Simulation summary

When BaSrScNbO6 (Cm) is calculated with HLE16 (remark: doubtful), the hole mass (harmonic mean over directions) is 2.328 m_e. When BaSbO3 (R-3) is calculated with vdW-DF2 (remark: doubtful), the hole mass (harmonic mean over directions) is 0.720 m_e. We ran r2SCAN meta-GGA on Mg4Zn4S5Se3 (R3m) and found that its hole mass (harmonic mean over directions) is 0.490 m_e. When ZrRuI6 (P31m) is calculated with r2SCAN+rVV10 (remark: doubtful), the hole mass (harmonic mean over directions) is 7.472 m_e.